First-principles data

RuSnBaO6 (P-31c)
functional: DFT (r2SCAN)
mh* (ab plane): 10 mₑ
c-axis hole effective mass: 17 mₑ

AlBa2Si (Amm2)
functional: DFT (r2SCAN)
L* value: 69
a* (CIELAB colour): 1
CIE 1976 b* coordinate: -4
chroma C*: 5

Ag3SCl (P2_1)
functional: DFT (r2SCAN)
effective hole mass parallel to a: 0.68 mₑ
hole effective mass along the b axis: 1.3 mₑ
c-axis hole effective mass: 2.6 mₑ

C6H8N2O3S (P2_1/c)
functional: r2SCAN+rVV10 shifted to the HSE06 gap
n (E ∥ b, λ = 589 nm): 1.68
refractive index n at 28° from [100] (λ = 589 nm): 1.74
RI at 589 nm (32° from the c axis): 2.00